Compound  Space group  Case  Functional  Remark  Mean electron effective mass [m_e]  expt.
hexagonal diamond Si  -  -  sX-LDA  -  0.26  Si (phase not stated): electron mass 0.19 m_e (light electrons (smaller of two masses))
C6H8P2  P21/c  -  rVV10  doubtful  0.46  -
Sc2S2Se  Immm  +3% shear deformation between [001] and [100]  SCAN+rVV10  -  0.47  -
Cs2KYBr6  Fm-3m  (001) plane strained biaxially by +2.4%  PBEsol  -  0.37  -